How well do first-principles methods describe LaCu3Cr4O12 (Im-3)?

Néel temperature. Calculations give 333 K with r2SCAN meta-GGA. In the lab it is 220 K (quadruple perovskite, coincides with Cu-Cr charge transfer).